Computed values

r2SCAN run on α-quartz SiO₂ in P3₂21, carbon–aluminum defect pair (C_O–Al_Si) (remark: Al_Si–C_O(+3) may not be converged) finished: (3+/+) CTL above the VBM = 1.20 eV
r2SCAN run on BaMgP2O7 in P21/c, at 300 K finished: phonon frequency below which 90% of the heat is carried for a grain size of 100 nm = 238 1/cm
r2SCAN+rVV10 run on rhombohedral Ba₈Pd₃Au in R-3m, Au-197 Mossbauer data finished: gold quadrupole splitting Δ = -0.66 mm/s, gold electric field gradient (V_zz) = -6.19 ×10²¹ V/m², η_Q(Au) = 0.00
r2SCAN with spin–orbit coupling run on Fe14NiRh in Cmmm finished: rhodium orbital moment m_orb for S ∥ a = 0.051 μB, Rh orbital moment for magnetization along the b axis = 0.051 μB
r2SCAN run on TaNb14Au in P4/mmm, 197Au Mössbauer spectrum finished: gold quadrupole splitting Δ = -0.04 mm/s, gold electric field gradient (V_zz) = -0.38 ×10²¹ V/m², η_Q(Au) = 0.00
r2SCAN+rVV10 run on BaLaAuSeS2 in Cmcm, 197Au Mössbauer spectrum finished: gold quadrupole splitting Δ = -1.56 mm/s, gold electric field gradient (V_zz) = -13.0 ×10²¹ V/m², η_Q(Au) = 0.91
r2SCAN+rVV10 run on monoclinic CsSrNpBr₆ in Cc finished: magnetic moment = 0.4 Bohr magnetons per atom
r2SCAN with hybrid band edges run on 4H-SiC channel with an a-Al₀.₈Ga₀.₂O₁.₅ dielectric (remark: a learned potential made the glass; this method failed a lab check: barrier for electrons) finished: conduction band offset (Al₀.₈Ga₀.₂O₁.₅ relative to 4H-SiC) = 0.392 eV
r2SCAN+U run on orthorhombic MnSn₂TeO₈ in Cmmm finished: energy above hull (E_hull) = 50 meV per atom
r2SCAN run on orthorhombic ordered Ba₀.₇₅Sr₀.₂₅ in Cmcm finished: Ba 5d partial density of states at the Fermi level per eV per Ba atom = 0.84, Sr 4d partial density of states at the Fermi level per eV per Sr atom = 0.64
r2SCAN run on Pt7Ag3 in Amm2 finished: ΔH_f (incl. SOC) = 0.032 eV atom⁻¹
r2SCAN with HSE06 band edges run on Wadsley–Roth Nb₉O₂₁(PO₄) in I-4, substitutional fluorine impurity at the oxygen site (F_O), site 8g at 0.18 0.78 0.02, in the growth that favours it most (remark: further charges may be stable; By its imaginary polar vibration the perfect crystal would distort at 0 K, and these numbers are for the undistorted form) finished: defect formation energy ΔH_D,q (q = +1, E_F = E_V) = -3.48 eV, defect formation energy ΔH_D,q (q = 0, E_F = E_V) = 0.20 eV
r2SCAN with HSE06 band edges run on Sr2NbN3 in C2/c, Nb vacancy (remark: further charges may be stable) finished: (0/-) CTL above the VBM = 2.17 eV, (0/-) CTL below the CBM = 1.19 eV
r2SCAN with spin–orbit coupling run on Sr3In4Pb in Cmcm, electrons (remark: The undoped crystal's own electrons and holes change the coefficient by 10 μV/K or more up to 10²¹ per cm³ at 300 K, up to 10²¹ at 600 K and up to 10²¹ at 900 K, and the second set's often at heavier doping and lower temperature too. Those values, of which some even have their sign reversed, hang on the overlap, and on giving electrons and holes the same relaxation time. r2SCAN can close a real gap. HSE06 gives these bands no gap) finished: maximum S²σ/τ at 600 K = 2.7 ×10¹⁰ W/(m K² s), maximum S²σ/τ at 900 K = 2.7 ×10¹⁰ W/(m K² s)
r2SCAN with spin–orbit coupling run on rhombohedral Th₂Ni₇ in R-3m finished: anisotropy constant K = -0.085 MJ/m³, magnetocrystalline anisotropy energy = -0.020 meV per magnetic atom
r2SCAN run on trigonal Nb₄Au₂CN in P-3m1, Au-197 Mossbauer data finished: gold quadrupole splitting Δ = -3.86 mm/s, gold electric field gradient (V_zz) = -36.4 ×10²¹ V/m², η_Q(Au) = 0.00